Calculated properties

Arsenic-site silicon in AsOF (space group Cc, no. 9) (site fraction 1/12) was studied in r2SCAN meta-GGA (remark: doubtful: differences from other cells or methods may come from unequal k-meshes, smearings or other settings), where its maximum local spin moment equals 0.102 μ_B.